First-principles data

With DFT-HSE06, we obtain for Bi$_\text{In}$ in inverse perovskite La$_{3}$InO (1 in 8) (remark: doubtful) an electronic density of states near the Fermi level (within about 0.4 eV) of 0.622 states/eV per atom.
With DFT-HSE06, we obtain for Cd$_\text{Zn}$ (5-fold site) in La$_{2}$Zn$_{3}$AlGe$_{4}$ in P-4m2 (8.33% Cd) an electronic density of states near the Fermi level (within about 0.4 eV) of 0.298 states/eV per atom.